Computed values

isolated neutral Mn–I diatomic system, lowest electronic state found, head-on collision, by centre-of-mass energy by scalar-relativistic LDA (remark: not checked against measurements) => r_min at 1000 eV 0.617 Å, r_min at 3000 eV 0.4414 Å
Ru [P63/mmc, #194], step along the [-12-10] direction, of the type produced by an offcut toward (0001), on the (10-11)-oriented surface, unreconstructed, terrace ending in a close pair of planes, one layer high, from the vicinal (10-12) surface with terraces 6.0 Å wide, second lowest-energy edge termination in PBEsol, whose least coordinated atom is Ru with 7 neighbours by r2SCAN+rVV10 on rescaled PBEsol geometries (remark: run without spin, though a magnetic state lies lower; such dipoles came out smaller than the few measured ones) => dipole moment per step-edge period μ_step (positive for a work function decrease) 0.208 D
Sc_Al–O_N complex at the 180° domain wall lying in the (10-10) plane of wurtzite AlN, the zigzag inversion boundary IDB*, charge +1, defect at (0.333, 0.667, 0) and (0.333, 0.667, -0.5) of the non-polar parent's cell, one defect per 93 Å² of wall, wall moving held flat by r2SCAN+rVV10 (remark: not checked against measurements) => domain-wall motion barrier without the defect, for the same wall area 3.109 eV
Σ51 (117)[1-10] symmetric tilt grain boundary in CsCl-type IrAl by PBEsol + spin-orbit coupling + Landauer transport (remark: the same calculation in r2SCAN missed its lab check on pure metals' clean boundaries) => resistance-area product 5.64 fΩ m², mean reflection coefficient for electrons 64.2 %, G/A (Landauer) 0.1137 ×10¹⁵ S/m²
AlN [P63mc, #186], wurtzite structure, in compression along [10-10], other stresses relaxed by PBEsol (remark: not checked against measurements) => ideal compressive strength (first maximum of the true stress) 29.7 GPa, engineering compressive strain at the ideal compressive strength 13 %
H2* on Cl-precovered Mo(110), 8.9 Cl nm⁻², 1.12 nm² cell by rev-vdW-DF2 (remark: this method missed its lab check on clean surfaces; it may split as it lands; it binds differently on the clean surface) => adsorption energy relative to that on the clean surface (positive = destabilized) 0.35 eV
missing O atom near the interface of amorphous HfO2 with amorphous SiO2, 0.3 Å into the amorphous HfO2 from interface 1, total charge 0, reaction: the O vacancy + H2 → 2 H on its cations by HSE06 (remark: one path at one site in one model; the H2 is bound to the site; not checked against measurements) => saddle-point energy relative to the neutral site and H2 at infinite separation 0.87 eV, energy of the reaction-path end point relative to the neutral site and H2 at infinite separation -0.53 eV
amorphous InGaZnO4, Ga atom (bonded to 4 O; 3.09 Å from the defect) at interstitial H (charge -1; as H on metal; nearest metals Zn at 1.7 Å, Ga at 1.7 Å, Ga at 3.1 Å, In at 3.4 Å and In at 3.4 Å) by HSE06 on r2SCAN geometries (remark: such values missed their lab check; a learned potential made the glass; usually not the lowest form at this charge; includes a lasting rearrangement of the glass) => ⁷¹Ga quadrupolar coupling constant C_Q -16.3 MHz